The (11-20) facet of Y2SiSe [No. 166] (thickness t = 6.1 Å) was studied in r2SCAN+rVV10, where its D(E) averaged from about 0.2 eV below to about 0.2 eV above EF equals 0.732 states/eV per atom.
Within r2SCAN, the (10-10) facet of Ca2Ag [No. 189] (thickness t = 7.1 Å) (remark: doubtful) is found to have a D(E) averaged from about 0.2 eV below to about 0.2 eV above EF of 0.863 states/eV per atom.
Within PBEsol, the (101) facet of PtAu4 [No. 87] (thickness t = 3.4 Å) (remark: doubtful) is found to have a D(E) averaged from about 0.2 eV below to about 0.2 eV above EF of 0.453 states/eV per atom.
The (010) facet of Zr3Ru2Si4 [No. 12] (thickness t = 6.0 Å) was studied in HSE12, where its D(E) averaged from about 0.2 eV below to about 0.2 eV above EF equals 0.414 states/eV per atom.
Within PBEsol, the (110) facet of NiAu4Cu5 [No. 123] (thickness t = 8.2 Å) (remark: doubtful) is found to have a D(E) averaged from about 0.2 eV below to about 0.2 eV above EF of 0.432 states/eV per atom.
A (10-10) film of K2AlF6 (about 10 Å thick (on the ordered crystal's own axes), with Rb for the outermost K) was studied in r2SCAN, where its D(E) averaged from about 0.2 eV below to about 0.2 eV above EF equals 1.509 states/eV per atom.
The (0001) facet of hafnium digermanide [No. 180] (thickness t = 7.0 Å) was studied in r2SCAN (remark: doubtful), where its D(E) averaged from about 0.2 eV below to about 0.2 eV above EF equals 0.618 states/eV per atom.
Within rev-vdW-DF2, the (100) facet of W2NiP3 [No. 12] (thickness t = 12.1 Å) is found to have a D(E) averaged from about 0.2 eV below to about 0.2 eV above EF of 0.586 states/eV per atom.